Computed values

Al3In2GaP4As2 in Cm / MACE-MPA-0 (machine-learned potential) / longitudinal wave speed cL in a polycrystal: 5.686 km s⁻¹ / polycrystalline shear wave velocity: 3.005 km s⁻¹ / elastic Debye temperature θD: 349.5 K
palmierite-type Ba3Nb2O8, Er substitutional on Nb, on 1 of 4 sublattice sites / PBEsol / cell parameter a: 6.035 Å / lattice constant c: 21.31 Å / average distance from the dopant site to its 4 nearest neighbors: 1.996 Å / change in average atomic volume: 1.509 %